Computed values

* Mo deposition on an Mo(110) substrate by thermal ALD with sequential exposures to MoOCl<sub>3</sub> and then N<sub>2</sub>H<sub>4</sub>, doses: 10 Pa for 2 s then 100 Pa for 10 s, with 5 s purges: a mean-field microkinetic model on RPBE//rev-vdW-DF2 (worse than guessing on published processes) (remark: this model missed its lab check; saturation is unsure, as dense layers rebuild the surface; etching; that may be false, as this functional puts deposition too far uphill; etching may be this functional's error) net growth per cycle (GPC) of Mo at 400 °C -2.0 atoms/nm²
* thermal-mode ALD of MoSi<sub>2</sub>, step 1 Mo(C<sub>6</sub>H<sub>6</sub>)<sub>2</sub>, step 2 SiH<sub>3</sub>Cl, on the Si-terminated tetragonal MoSi<sub>2</sub>(112) growth surface, doses: 10 Pa for 2 s then 100 Pa for 10 s, with 5 s purges: a mean-field microkinetic model on r²SCAN+rVV10//rev-vdW-DF2 (worse than guessing on published processes) (remark: this model missed its lab check; the model has no sink for the precursor's carbon, so any that stays limits growth; some by-products' volatility is assumed; saturation is unsure, as dense layers rebuild the surface; self-limited growth, with solid SiC favoured) net growth per cycle (GPC) of Mo at 400 °C 1.6 atoms/nm², net growth per cycle (GPC) of Si at 400 °C 3.2 atoms/nm²
* thermal AB-cycle ALD of Mo<sub>3</sub>Si (A = MoOCl<sub>4</sub>, B = SiH<sub>3</sub>CH<sub>3</sub>) on Si-terminated Mo<sub>3</sub>Si(110), doses: 10 Pa for 2 s then 100 Pa for 10 s, with 5 s purges: a mean-field microkinetic model on RPBE//rev-vdW-DF2 (worse than guessing on published processes) (remark: this model missed its lab check; some by-products' volatility is assumed; saturation is unsure, as dense layers rebuild the surface; no growth of Mo3Si, with solid C favoured; that may be false, as this functional puts deposition too far uphill) net growth per cycle (GPC) of Mo at 200 °C 0.00 atoms/nm², net growth per cycle (GPC) of Si at 200 °C 0.00 atoms/nm²